{"formula": "monoclinic Fe1 O16 Sb1 Ti6", "sg": "C2/m, #12", "xc": "PBEsol+U, on the structure from r²SCAN+U", "electronic permittivity": 7.30}
{"formula": "CaZrSiF2", "sg": "P3m1", "xc": "r2SCAN", "electronic permittivity": 10.32, "lowest optical vibration at Γ [cm⁻¹]": 122, "highest vibration at Γ, with the longitudinal shift [cm⁻¹]": 448, "lowest polar vibration [cm⁻¹]": 122, "static birefringence": 3.05}
{"formula": "rhombohedral Be3 Cu1 Ga1 O5", "sg": "R3m, #160", "xc": "r2SCAN", "electronic permittivity": 4.32, "lowest optical vibration at Γ [cm⁻¹]": 103, "highest vibration at Γ, with the longitudinal shift [cm⁻¹]": 1043, "mean frequency of the polar vibrations [cm⁻¹]": 478}
{"formula": "triclinic N2 O4 Ta2 Ti1", "sg": "P-1, #2", "xc": "r²SCANh", "electronic permittivity": 7.12, "lowest optical vibration at Γ [cm⁻¹]": 98, "highest vibration at Γ, with the longitudinal shift [cm⁻¹]": 849}
{"formula": "monoclinic O4 Si1 Zn2", "sg": "Pc, #7", "xc": "r2SCAN", "electronic permittivity": 3.01, "lowest optical vibration at Γ [cm⁻¹]": 100, "highest vibration at Γ, with the longitudinal shift [cm⁻¹]": 997, "mean frequency of the polar vibrations [cm⁻¹]": 298}
{"formula": "monoclinic LiSc(OCN)2(OH)2", "sg": "Cm, #8", "xc": "HSE06", "electronic permittivity": 2.51, "lowest optical vibration at Γ [cm⁻¹]": 62, "highest vibration at Γ, with the longitudinal shift [cm⁻¹]": 3829}
{"formula": "KNa2Pb3Mg3In3Se12", "sg": "Imma", "xc": "r2SCAN", "electronic permittivity": 11.82, "lowest optical vibration [cm⁻¹]": 29, "highest vibration at Γ, with the longitudinal shift [cm⁻¹]": 280, "mean Born charge of In [e]": 5.56, "largest principal refractive index": 3.62}
{"formula": "orthorhombic O5 Sr2 W1", "sg": "Pnma, #62", "xc": "r²SCANh", "electronic permittivity": 3.92, "lowest optical vibration at Γ [cm⁻¹]": -73, "highest vibration at Γ, with the longitudinal shift [cm⁻¹]": 892}